Computed values

PBEsol predicts that Fe₂Pt₃Ni₇ (C2/m) has an isotropic aggregate VP of 5.422 km/s, a polycrystalline shear wave velocity of 2.908 km/s and a Debye temperature ΘD from the average sound velocity of 424.2 K.
SevenNet-0 (machine-learned potential) predicts that Li₃PuO₄ (I4/mmm) has a volume of 10 Å3/atom.
MACE-MPA-0 (machine-learned potential) predicts that Ti₆Al₂O (P-3m1) (remark: without LO-TO splitting) has a highest optical phonon frequency at Γ of 490 1/cm.
r2SCAN gives Hf₃Si₂ (P4/mbm) an E_form of -0.8 eV atom⁻¹.
PBEsol gives ordered Zr₀.₇₅Ti₀.₂₅Bi (P3m1) (remark: without LO-TO splitting) a highest optical phonon frequency at Γ of 219 1/cm.
OFR2 predicts that MnAl (Pm-3m) has a magnetic moment per atom of 0.9 μB per atom.
HSE06+D3 gives LiAg₂PCl₆ (R3) (biaxially strained by -2% in the (0001) plane) a computed band gap of 4.4 eV.
PBEsol predicts that MnSnCl₆ (P312) (remark: not the ground state; without LO-TO splitting) has a highest optical phonon frequency at Γ of 274 1/cm.
r2SCAN gives Ni₂CuGa (P4/mmm) an E_form of -0.3 eV atom⁻¹.
v2-sregTM gives Fe₅Si (P-3m1) (biaxially strained by -0.5% in the (0001) plane) a DOS within ~0.2 eV of EF of 0.740 states/eV per atom, a spin polarisation of the electronic states near the Fermi level of -21.15 % and a maximum local spin moment of 2.330 μB.
HSE06 predicts that Ba₂Al₂O₅ (P4/mmm) (keeping the Ba₂Sc₂O₅ lattice) has a computed band gap of 2.3 eV.
rVV10 predicts that C₁₆H₂Br₂F₁₀N₄ (P-1) (at 6 GPa) has a CBM effective mass of 2.97 m₀.
AM05 predicts that MgGa₂Te₄ (I422) (remark: doubtful: it includes the strain energy of another functional's geometry) has an E_form of -0.3 eV atom⁻¹.
PBEsol predicts that CuAgSi₄P₆ (Cm) has a length of lattice vector a of 6.510 Å, a cell length b of 11.14 Å, a lattice constant c of 6.510 Å, a density of 3.534 g/cm³, a mean nearest-neighbour distance of 2.244 Å and a lattice parameter β (conventional cell) of 110.8 °.
r2SCAN predicts that VFe₃ (Pm-3m) (remark: doubtful) has a volume of 12 Å3/atom.
optPBE-vdW predicts that Ba₂Zn₇Tl (P-4m2) has an E_form of -0.2 eV atom⁻¹.